Simulation summary

CaCu2O3 (space group Pmmn)
functional: derived from displacements and Berry phases for the dielectric response (r2SCAN+U+rVV10)
wavenumber of the lowest infrared-active vibration: 94 cm⁻¹

Ti2FeNiSn2 (space group P-4m2)
functional: r2SCAN
heat of formation: -0.33 eV atom⁻¹

GeSb4Se4 (space group P-3m1)
functional: HSE06 with spin-orbit coupling
bandgap calculated using HSE06 with SOC: 0.17 eV
E_inv (HSE06, negative for inverted bands): -0.77 eV
HSE06 topological band gap: 0.17 eV

In2GeCl6 (space group Fm-3m)
functional: PBEsol
refractive index from the PBEsol electronic dielectric constant: 2.18
lowest momentum-conserving phonon energy for the band-edge transition: 2.6 meV

Zn3TiSn2N6 (space group Pmc2_1)
functional: r2SCAN
atomic volume: 12.9 Å³/atom

Heusler TmPd2Sn(110) slab
functional: r2SCAN
surface energy σ: 1.14 J/m2

chalcopyrite-type ZnSiP2, temperature: 300, grain: 20, mass of: Zn, mass: 28.0
functional: Boltzmann equation in r2SCAN, with Zn's mass set to 28
mean LTC at 300 K and 20 nm grain size from BTE calculations with the r2SCAN meta-GGA after changing one element's atomic mass: 7.36 W/(m·K)

zinc-blende LiF
functional: r2SCAN+rVV10
magnetic moment per atom: 0.00 μB/atom

Mg2Sb3(BF4)4F9 (space group P3)
functional: r2SCAN+rVV10
heat of formation: -3.00 eV atom⁻¹

Y8BP6 (space group Fm-3m)
functional: a learned potential, quasi-harmonic to first order, on a structure that the potential relaxed and DFT didn't
orientationally averaged coefficient of linear thermal expansion α at 300 K from a machine-learned interatomic potential: 8.4 ppm/°C
linear thermal expansivity α averaged over 300–1000 K with a machine-learned force field: 9.0 ppm/°C
thermodynamic Grüneisen parameter at 300 K computed with a machine-learned interatomic potential: 1.27
αV KT (300 K, ML potential): 2.01 MPa/K
MLIP-predicted coefficient of thermal expansion αa at 300 K: 8.4 ppm/°C
linear thermal expansion coefficient along the b axis at 300 K from a machine-learned potential: 8.4 ppm/°C

Na4Cu6O5 (space group P31c)
functional: r2SCAN+U
magnetic moment per atom: 0.00 μB/atom

tetragonal WSi2 (space group I4/mmm), (103) surface
functional: r2SCAN
work function: 4.55 eV
measured: WSi2 (I4/mmm): work function = 4.62 eV

Ti6PbTe (space group Pm-3), (210) surface
functional: r2SCAN+rVV10
work function: 3.86 eV

Y7ZrW4N16(10-14) slab (space group R-3m)
functional: r2SCAN
surface energy σ: 1.35 J/m2

Cd2Ni3O8 (space group C2/m)
functional: r2SCAN+U+rVV10
heat of formation: -0.94 eV atom⁻¹

Ba2ZrPoO6 (space group Fm-3m)
functional: HSE06
calculated minimum direct band gap: 3.99 eV
bandgap calculated with spin–orbit coupling (SOC): 2.88 eV